Calculated properties

Q: What does r2SCAN meta-GGA give for SnGe (11-20) (space group P63/mmc, No. 194) (film thickness 8.2 Å)?
A: The electronic density of states near the Fermi level (within about 0.2 eV) is 0.537 states/eV per atom.

Task: estimate the PBE+D3(BJ) result for the (010) surface of Ga3AlAs4 (space group Cm) (10.2 Å film).
Answer: ionization potential (IP) 4.93 eV

Task: estimate the r2SCAN meta-GGA result for a (001) thin film of CaRb2H4 (thickness of about 15 Å, with substitution of the outermost H by Br).
Answer: ionization potential (IP) 6.14 eV

Q: What does GGA-PBEsol give for Ge6Se7S5 (space group P1, No. 1)?
A: The density is 3.823 g/cm³, the mean NN distance is 2.287 Å, the lattice constant a is 6.965 Å, the lattice parameter b is 7.121 Å, the lattice constant c is 12.03 Å and the mean bond length at the Se site for 2-fold coordination is 2.370 Å.

Task: estimate the HSE06@PBE result for the (110) surface of LiAgTe (space group F-43m) (11.5 Å film).
Answer: calculated band-gap energy 1.96 eV

Q: What does GGA-PBE give for AlIn2As2Sb (100) (space group Imm2, No. 44) (film thickness 6.5 Å)?
A: The mean NN distance is 2.617 Å, the vertical distance between the film's topmost and bottommost nuclei is 5.121 Å and the minimum distance between any two atoms is 2.475 Å.

Q: What does PET-OMAD-S (machine-learned potential) give for GaAl3N2P2 (space group P3m1, No. 156)?
A: The incompressibility is 109 GPa.

Q: What does GGA-PBE give for the (100) face of titanium orthosilicate (TiSiO4) (space group Cmmm, No. 65) (film thickness 15.7 Å)?
A: The γ_surf is 0.62 J/m2.